r2SCAN with HSE06 band edges gives Ir vacancy in Y3IrO6 (space group R-3) (site 3a at 0 0 0) (remark: further charges may be stable) a number of unpaired electrons per defect of charge -2 of 1 and a number of unpaired electrons per defect of charge -3 of 0.00.